First-principles data

r²SCAN run on Al2Rb2Sb2O7 in P-3m1, No. 164, temp. 300 K finished: a-axis κ_ph within one 100 nm crystallite = 2.9 W/(m·K), lattice thermal conductivity along the b axis within a single 100 nm grain = 2.9 W/(m·K), c-axis lattice thermal conductivity of a single 100 nm grain = 1.3 W/(m·K)